Calculated properties

Calculations on MoO(SO4) in P-1 with r2SCAN+U shifted to the HSE06 gap yield a refractive index at 589 nm of 2.11.